Simulation summary

Compound & Symmetry & Case & Functional & Near-Fermi-level density of states (DOS, window half-width ≈ 0.4 eV) [states/eV per atom] \\
\hline
Sc$_{3}$GeN & Cmcm & substitutional Hf on the Sc site (14-fold site), on 1 of 18 sublattice sites & DFT-PBEsol & 0.672 \\